DFT results

Calculations on mobile holes (h⁺) in TbAuGe (P6₃mc) with HSE06 yield a Seebeck coefficient at 300 K (doping 1e+18 per cm³) of -27 μV/K, a Seebeck coefficient at 300 K (doping 1e+19 per cm³) of -26 μV/K and a Seebeck coefficient at 300 K (doping 1e+20 per cm³) of -10 μV/K.

With HSE06 + SOC, we obtain for negative charge carriers (e⁻) in Ba₆Te₂Se₃S (C2/m) a Seebeck coefficient at 300 K (doping 1e+18 per cm³) of -491 μV/K, a Seebeck coefficient at 300 K (doping 1e+19 per cm³) of -296 μV/K, a Seebeck coefficient at 300 K (doping 1e+20 per cm³) of -123 μV/K and a Seebeck coefficient at 300 K (doping 1e+21 per cm³) of -30 μV/K.

With r2SCAN + SOC, we obtain for mobile holes (h⁺) in ZrVO₄F (C2/m) (remark: The holes are so heavy that they may hop rather than move in bands, which the calculation assumes) a Seebeck coefficient at 300 K (doping 1e+18 per cm³) of 772 μV/K, a Seebeck coefficient at 300 K (doping 1e+19 per cm³) of 573 μV/K, a Seebeck coefficient at 300 K (doping 1e+20 per cm³) of 375 μV/K and a Seebeck coefficient at 300 K (doping 1e+21 per cm³) of 176 μV/K.

Calculations on electrons in SrCaO2 (P4/mmm) with r2SCAN + SOC yield a Seebeck coefficient at 300 K (doping 1e+18 per cm³) of -527 μV/K, a Seebeck coefficient at 300 K (doping 1e+19 per cm³) of -330 μV/K, a Seebeck coefficient at 300 K (doping 1e+20 per cm³) of -149 μV/K and a Seebeck coefficient at 300 K (doping 1e+21 per cm³) of -39 μV/K.